{"compound": "an extra Ir atom in amorphous Zr2Al2O7", "system": "charge +1, mean over cells' lowest sites", "method": "r²SCAN", "remark": "a learned potential made the glass", "Bader charge of Ir [e]": 0.48, "net spin moment [μB]": 0.0}